According to RPBE, the Σ17 (410)[001] symmetric tilt grain boundary in fcc Cu (loading along the GB normal at 0 K, no Poisson relaxation, 54-site bicrystal cell, narrowest dimension 3.6 Å, GB separation 12 Å, cutoff 450 eV, strain from clean bicrystal length L0, σ > 0 in tension) has a σn at ε = 0% of -0.6 GPa, a σn at ε = 3% of 3.3 GPa, a σn at ε = 6% of 6.4 GPa, a σn at ε = 9% of 9.0 GPa, a σn at ε = 12% of 11.1 GPa and a σn at ε = 12.75% of 11.3 GPa.